Simulation summary

An O interstitial defect (O_i) in β-Si3N4 was studied in HSE06, where its donor level (+/0) above Ev equals 0.08 eV and its donor level (+/0) below Ec equals 5.70 eV.

Within DD-RSH-CAM, a Se vacancy (V_Se) in AgAlTeSe (I212121) is found to have a transition level (2+/0) above Ev of 0.91 eV, a transition level (2+/0) below Ec of 1.61 eV, an acceptor level (0/-) above Ev of 1.88 eV, an acceptor level (0/-) below Ec of 0.63 eV, a double acceptor level (-/2-) above Ev of 2.37 eV and a double acceptor level (-/2-) below Ec of 0.14 eV.

Within r²SCAN with HSE06 band edges, substitutional N on the O site (N_O) in KLi4NbO5 (P-1) (crystallographic site 2i, (x, y, z) = (0.42, 0.71, 0.87)) (remark: further charges may be stable) is found to have a triple donor level (3+/2+) above Ev of 0.78 eV, a triple donor level (3+/2+) below Ec of 4.81 eV, a transition level (2+/0) above Ev of 1.38 eV, a transition level (2+/0) below Ec of 4.21 eV, an acceptor level (0/-) above Ev of 1.95 eV and an acceptor level (0/-) below Ec of 3.64 eV.

Substitutional Mg on the Ga site (Mg_Ga) in Ag2InGaTe4 (I-4) was studied in HSE06, where its acceptor level (0/-) above Ev equals 0.04 eV and its acceptor level (0/-) below Ec equals 1.09 eV.

A vacancy of O next to a vacancy of O in InGaZnO4 (P2/m) (an ordered alloy) was studied in HSE06 (remark: v_O–v_O(+4) may not be converged), where its transition level (4+/2+) above Ev equals 1.83 eV and its transition level (4+/2+) below Ec equals 1.15 eV.

Within PBE0, a Ga–F defect pair (Ga_Hf–F_O) in HfZrO4 (Pc) (ordered alloy structure) (remark: the host may rearrange around F_O–Ga_Hf(-2)) is found to have a transition level (0/2-) above Ev of 5.38 eV.

Within HSE06, substitutional C on the As site (C_As) in Ba13Sn8Si6As22 (I-42m) (8g site at (0.19, 0, 0.5)) (remark: further charges may be stable) is found to have an acceptor level (0/-) above Ev of 0.14 eV and an acceptor level (0/-) below Ec of 1.04 eV.

Within r²SCAN with HSE06 band edges, substitutional vanadium on the Ga site in Sr2LaGaO5 (Fmmm) is found to have a double donor level (2+/+) above Ev of 2.43 eV, a double donor level (2+/+) below Ec of 2.56 eV, a donor level (+/0) above Ev of 3.16 eV, a donor level (+/0) below Ec of 1.83 eV, an acceptor level (0/-) above Ev of 3.98 eV and an acceptor level (0/-) below Ec of 1.01 eV.

Within HSE06, substitutional Si on the Ga site (Si_Ga) in InGaN2 (Pmc21) is found to have a donor level (+/0) above Ev of 1.57 eV and a donor level (+/0) below Ec of 0.01 eV.

Within PBE0, an Y–La defect pair (Y_Ca–La_Ca) in CaF2 (Fm-3m) (remark: the host may rearrange around La_Ca–Y_Ca(-1); the host may rearrange around La_Ca–Y_Ca(-2); at or just beyond a band edge in HSE06) is found to have a double acceptor level (-/2-) above Ev of 9.93 eV and a double acceptor level (-/2-) below Ec of 0.28 eV.

A Te vacancy (V_Te) in CdZn4Te4Se (Imm2) (Wyckoff 4d, x = 0, y = 0.1, z = 0.28) was studied in DD-RSH-CAM, where its transition level (2+/0) above Ev equals 1.00 eV, its transition level (2+/0) below Ec equals 1.49 eV, its transition level (0/2-) above Ev equals 1.95 eV and its transition level (0/2-) below Ec equals 0.53 eV.

Within HSE06, a P vacancy (V_P) in LaSiP3 (P21/c) (atomic position 4e: 0.32, 0.71, 0.74) (remark: further charges may be stable) is found to have a donor level (+/0) above Ev of 1.25 eV and a donor level (+/0) below Ec of 0.02 eV.

Within r2SCAN, La on Hf's site next to Ti on Hf's site in HfSiO4 (I41/amd) is found to have a donor level (+/0) above Ev of -0.12 eV, an acceptor level (0/-) above Ev of 0.27 eV, a double acceptor level (-/2-) above Ev of 3.70 eV and a triple acceptor level (2-/3-) above Ev of 5.80 eV.

Within DD-RSH-CAM, a Cu vacancy (V_Cu) in CuScSb2S5 (Cmc21) is found to have an acceptor level (0/-) above Ev of 0.03 eV and an acceptor level (0/-) below Ec of 1.66 eV.

Interstitial O (O_i) in Ba4Sn3O10 (I4/mmm) was studied in HSE06, where its donor level (+/0) above Ev equals 0.80 eV, its donor level (+/0) below Ec equals 2.33 eV, its transition level (0/2-) above Ev equals 2.78 eV and its transition level (0/2-) below Ec equals 0.35 eV.

O vacancy in wolframite-type InVO4 (P2/c) (site 4g at 0.29 0.4 0.04) was studied in HSE06 (remark: further charges may be stable), where its double donor level (2+/+) above Ev equals 1.99 eV and its double donor level (2+/+) below Ec equals 1.04 eV.

Within r²SCAN with HSE06 band edges, substitutional Eu on the Mg site (Eu_Mg) in Mg2Si2As3P (C2) (remark: further charges may be stable) is found to have a donor level (+/0) above Ev of 0.60 eV and a donor level (+/0) below Ec of 1.23 eV.

Within r²SCAN with HSE06 band edges, a Cl vacancy (V_Cl) in heidornite (Na2Ca3B5O8(SO4)2(OH)2Cl) is found to have a transition level (+/-) above Ev of 5.00 eV and a transition level (+/-) below Ec of 2.50 eV.

Within r²SCAN with HSE06 band edges, a Ga vacancy (V_Ga) in GaAl3N4 (Cm) is found to have an acceptor level (0/-) above Ev of 2.04 eV, an acceptor level (0/-) below Ec of 2.85 eV, a triple acceptor level (2-/3-) above Ev of 3.22 eV and a triple acceptor level (2-/3-) below Ec of 1.67 eV.

Within HSE06, Li on Sr's site in Sr4AlNbO8 (P21/c) (site 4e at 0.21 0.22 0.55) (remark: further charges may be stable) is found to have a donor level (+/0) above Ev of 0.08 eV, a donor level (+/0) below Ec of 4.52 eV, an acceptor level (0/-) above Ev of 0.81 eV and an acceptor level (0/-) below Ec of 3.80 eV.

Within r²SCAN with HSE06 band edges, a Te vacancy (V_Te) in Ag2TeS3 (Cc) (remark: further charges may be stable) is found to have a triple acceptor level (2-/3-) above Ev of 1.70 eV, a triple acceptor level (2-/3-) below Ec of 0.58 eV, a transition level (3-/4-) above Ev of 1.83 eV and a transition level (3-/4-) below Ec of 0.44 eV.

Mg on Ge's site in MgGeAs2 (I-42d) was studied in r²SCAN with HSE06 band edges (remark: further charges may be stable), where its double acceptor level (-/2-) above Ev equals 0.49 eV and its double acceptor level (-/2-) below Ec equals 1.02 eV.

Within r²SCAN with HSE06 band edges, a H interstitial defect (H_i) in GaO (P41212) is found to have a transition level (+/-) above Ev of 2.75 eV and a transition level (+/-) below Ec of 2.11 eV.

O vacancy in NaAlSiO4 (Pca21) (site 4a at 0.24 0.35 0.4) was studied in HSE06 (remark: further charges may be stable), where its transition level (2+/0) above Ev equals 2.66 eV and its transition level (2+/0) below Ec equals 3.86 eV.